First-principles data

HSE06-D3(BJ)//r2SCAN+rVV10 gives the reaction [C7H5O2]* + MoO2Cl2 → Cl* + [C7H5O2]MoO2Cl at a full inhibitor layer of benzoic acid (bound by PhCOOH + OH* → C7H5O2* + H2O; 3.4 per nm²) on a-SiO2 (4.1 OH/nm²) (1.45 nm² supercell) (remark: not checked against measurements; a higher saddle may lie on the way; from a constrained structure, not a true saddle; one patch of a glass that a learned potential made; the slab has a lower form) a transition-state energy (relative to the separated reactants) of 1.01 eV and an activation barrier (from the adsorbed state) of 1.58 eV. optB88-vdW//r2SCAN+rVV10 gives the reaction CoCp(CO)2 → Co(C5H5)(CO)* + CO* (CoCp(CO)2 = dicarbonyl(cyclopentadienyl)cobalt) at a full inhibitor layer of aniline (bound by aniline → C6H6N* + ½ H2; 5.4 per nm²), less one molecule per cell, on Cu (111), bare (1.48 nm² supercell) (remark: not checked against measurements) a reaction energy (from the separated reactants to the adsorbed products) of 1.65 eV. optB88-vdW//r2SCAN+rVV10 predicts that H2 adsorbed on a full inhibitor layer of ethanol (bound by EtOH → C2H5O* + H*; 5.1 per nm²) on clean C54-TiSi2(001) (1.57 nm² supercell) (remark: r2SCAN+rVV10 missed its lab check on layers' densities and losses; the reference surface relaxed to a lower form; the slab has a lower form) has a molecular adsorption energy (negative if bound) of -0.06 eV. r2SCAN+rVV10 gives H2 adsorbed on product state of O-H* + Ru(cymene)(chd) → O-Ru(cymene)(chd·H)* on amorphous Ta2O5 with 4.7 OH per nm² (1.27 nm² supercell) (remark: one patch of a glass that a learned potential made; the slab has a lower form) a change in the cell's dipole moment on adsorption (positive if its positive end points outward) of 0.01 e Å, a zero-point correction to the adsorption energy of 0.07 eV and a harmonic entropy of adsorption (250 °C, 1 bar) of -85 J/(mol K). transition-state theory on r2SCAN+rVV10 predicts that MoCl5 adsorbed on a full inhibitor layer of hexanethiol (bound by HexSH → C6H13S* + ½ H2; 5.9 per nm²), less one molecule per cell, on Mo (110), bare (1.54 nm² supercell) (remark: not checked against measurements; it binds more strongly between the inhibitors; the adsorbed precursor is ionized, so this holds only at about one per cell; the reference layer relaxed to a lower form; with estimated vibrations) has a Arrhenius activation energy of molecular desorption (400 °C) of 1.66 eV, a log10 of the prefactor of molecular desorption in s⁻¹ (400 °C) of 16.8, a log10 of the rate constant of molecular desorption in s⁻¹ (250 °C) of 0.8, a log10 of the rate constant of molecular desorption in s⁻¹ (400 °C) of 4.4 and a log10 of the rate constant of molecular desorption in s⁻¹ (550 °C) of 6.7. r2SCAN+rVV10 gives MoCl5 adsorbed on hydroxylated m-HfO2(-111) (2.3 terminal OH/nm², 2.3 bridging OH/nm²) (1.31 nm² supercell) (remark: includes a rearrangement of the surface) a shortest distance from the molecule's Mo to the surface's O of 1.80 Å, a shortest distance from the molecule's Cl to the surface's Hf of 2.57 Å, a shortest distance from the molecule's Cl to the surface's H of 2.39 Å, an elongation of the molecule's most stretched Mo-Cl bond on adsorption of 17 % and a net Bader charge of the adsorbed molecule of -0.45 e. transition-state theory on rev-vdW-DF2//r2SCAN+rVV10 gives the reaction MoO2Br2 → MoO2Br* + Br* at a full inhibitor layer of (dimethylamino)trimethylsilane (bound by SiMe3(NMe2) → SiC5H14N* + ½ H2; 2.0 per nm²) on W (110), bare (1.48 nm² surface unit cell, gas-phase pressure of 10 Pa) (remark: not checked against measurements; a higher saddle may lie on the way; the product can fall back, so it assumes a further step that takes 1 s; with estimated vibrations) a log10 of the net rate per site in s⁻¹, ignoring competing reactions (250 °C) of -2.4, a log10 of the net rate per site in s⁻¹, ignoring competing reactions (400 °C) of -1.7 and a log10 of the net rate per site in s⁻¹, ignoring competing reactions (550 °C) of -1.2. transition-state theory on optB88-vdW//r2SCAN+rVV10 gives the reaction O-H* + Hf(NMe2)4 → O-Hf(NMe2)3* + HNMe2 (Hf(NMe2)4 = tetrakis(dimethylamido)hafnium) at a full inhibitor layer of butanethiol (bound by BuSH + OH* → C4H9S* + H2O; 5.8 per nm²), less one molecule per cell, on hydroxylated (0001) surface of hexagonal La2O3 with 10.0 OH groups per nm² (1.20 nm² surface unit cell, gas-phase pressure of 10 Pa) (remark: not checked against measurements; from a constrained structure, not a true saddle; the slab has a lower form; the surface has many forms, and lower ones may exist; with estimated vibrations) a log10 of the rate constant of the reaction from the adsorbed state in s⁻¹ (250 °C) of -44.0. r2SCAN+rVV10 gives the reaction C6H6N* + H2O → aniline + OH* at a full inhibitor layer of aniline (bound by aniline + OH* → C6H6N* + H2O; 3.8 per nm²) on disordered RuO2 layer on Ru(0001), with 3.8 OH per nm² (a model of ruthenium's native oxide) (1.57 nm² cell) (remark: this method missed its lab check on layers' densities and losses; a higher saddle may lie on the way; its electronic state is in doubt; one patch of a glass that a learned potential made) an activation barrier (from the adsorbed state) of 1.15 eV. r2SCAN+rVV10 predicts that MoCl5 adsorbed on Si(100) (2×1) reconstructed surface with every dimer atom capped by one Cl (1.18 nm² supercell) (remark: not checked against measurements) has a molecular adsorption energy (negative if bound) of -0.40 eV. RPBE//r2SCAN+rVV10 gives the reaction Co(CO)2* + H2 → CoH(CO)2* + H* (with that H on an atom that held the fragment) on TiN(111), with a full layer of O in the places of the next N, and H on one O in three, carrying the product of O-H* + CoCp(CO)2 → O-Co(CO)2* + CpH (0.93 nm² supercell) (remark: not checked against measurements; includes a rearrangement of the surface; the precursor's own reaction is doubtful) an activation barrier (from the adsorbed state) of 0.52 eV. transition-state theory on HSE06-D3(BJ)//r2SCAN+rVV10 predicts that the reaction O-H* + InCp → O-In* + CpH (InCp = (cyclopentadienyl)indium) at a full inhibitor layer of aniline (bound by aniline + OH* → C6H6N* + H2O; 4.5 per nm²) on a-Al2O3 (7.2 OH/nm²) (1.11 nm² surface unit cell, gas-phase pressure of 10 Pa) (remark: not checked against measurements; one patch of a glass that a learned potential made; the slab has a lower form; with estimated vibrations) has a Arrhenius activation energy of the reaction from the adsorbed state (250 °C) of 1.91 eV, a log10 of the rate constant of the reaction from the adsorbed state in s⁻¹ (250 °C) of -5.9, a log10 of the reverse rate constant in s⁻¹ (250 °C) of -2.3 and a log10 of the reaction probability per collision (250 °C) of -19.6. ωB97M-V//r2SCAN+rVV10 predicts that the reaction N-H* + Cu(dmap)2 → N-Cu(dmap)* + Hdmap (Cu(dmap)2 = bis(1-dimethylamino-2-propoxo)copper) on amorphous Si3N4 with 4.3 NH2 and 4.3 NH per nm² (2.33 nm² cell) (remark: not checked against measurements; its edge-sharing tetrahedra may be unusually reactive; one patch of a glass that a learned potential made; the slab has a lower form) has a reaction energy (from the separated reactants to the adsorbed products) of -1.02 eV, a reaction energy (from the separated reactants to the separated products) of 0.08 eV and a desorption energy of the gaseous product of 1.10 eV. r2SCAN+rVV10 gives H2 adsorbed on wurtzite CoO(0001) with 5.7 bridging OH per nm² (a model of cobalt's native oxide), carrying the product of Ru(EtCp)2 → C14H17Ru* + H* (by C-H scission, and then H2O leaves to the gas, taking the surface's OH with it) (1.40 nm² supercell) (remark: the precursor's own reaction is doubtful) a shortest distance from the molecule's H to the surface's H of 2.41 Å and a net Bader charge of the adsorbed molecule of -0.01 e. rev-vdW-DF2//r2SCAN+rVV10 predicts that the reaction O-H* + Hf(NMe2)4 → O-Hf(NMe2)3* + HNMe2 (Hf(NMe2)4 = tetrakis(dimethylamido)hafnium) at a full inhibitor layer of (dimethylamino)trimethylsilane (bound by SiMe3(NMe2) + H* → SiC3H9* + C2H7N; 2.3 per nm²) on hydroxylated rutile SnO2(110), with 4.7 terminal OH and 4.7 bridging OH per nm² (1.29 nm² cell) (remark: not checked against measurements; from a constrained structure, not a true saddle; may be too low, as electrons probably enter the slab's coarsely sampled conduction band; sensitive to the slab's thickness) has a transition-state energy (relative to the separated reactants) of 2.01 eV and an activation barrier (from the adsorbed state) of 2.57 eV. rev-vdW-DF2//r2SCAN+rVV10 predicts that the reaction RuO4 → RuO3* + O* at a full inhibitor layer of (dimethylamino)dimethyl(octyl)silane (bound by SiMe2(nOct)(NMe2) → SiC12H28N* + ½ H2; 1.9 per nm²), less one molecule per cell, on Ru (0001), bare (1.57 nm² supercell) (remark: not checked against measurements; the reference layer relaxed to a lower form) has a transition-state energy (relative to the separated reactants) of -4.34 eV and a shift of the transition-state energy by the inhibitor (inhibited less uninhibited surface, each at its best site) of 0.20 eV. optB88-vdW//r2SCAN+rVV10 gives the reaction Ru(cymene)(chd·H)* + H2 → Ru(chd·H)(H2)* + cymene (with the co-reactant's H-H bond parted) on AlN(0001), with NH2 on three in four of the top Al atoms and NH3 on the rest, carrying the product of N-H* + Ru(cymene)(chd) → N-Ru(cymene)(chd·H)* (1.00 nm² supercell) (remark: not checked against measurements; a lower path may exist; a structure isn't fully relaxed; crowded by its periodic images; the ligand could probably leave far faster unaided; the polar slab has an unscreened field; the precursor's own reaction is doubtful; the reference surface relaxed to a lower form) a largest barrier from a minimum on the path itself of 0.17 eV. transition-state theory on HSE06-D3(BJ)//r2SCAN+rVV10 predicts that the reaction Si3H8 → SiH2(SiH3)* + SiH3* on buckled-dimer p(2×2) phase of the clean Si0.5Ge0.5 (100) face (1.22 nm² surface unit cell, gas-phase pressure of 10 Pa) (remark: r2SCAN+rVV10 missed its lab check on sticking probabilities; a higher saddle may lie on the way; a lower path may exist; an unconfirmed saddle; one random arrangement of the alloy; with estimated vibrations) has a log10 of the net rate per site in s⁻¹, ignoring competing reactions (150 °C) of 4.4, a log10 of the net rate per site in s⁻¹, ignoring competing reactions (250 °C) of 4.3, a log10 of the net rate per site in s⁻¹, ignoring competing reactions (350 °C) of 4.1 and a log10 of the net rate per site in s⁻¹, ignoring competing reactions (450 °C) of 3.5.